r2SCAN+D3(BJ)-ATM run on monoclinic Ba4P2ClBr (P2/m, no. 10) finished: volume = 36 Å³/atom
HISS run on orthorhombic Y2IrSi (Amm2, no. 38), +2% axial strain in the [001] direction finished: volume = 22 Å³/atom
r2SCAN-L run on trigonal GeSi2C2Sn (P3m1, no. 156) finished: volume = 16 Å³/atom
DFT-r2SCAN run on monoclinic Ta2VMnCo2 (C2/m, no. 12) (remark: doubtful) finished: volume = 13 Å³/atom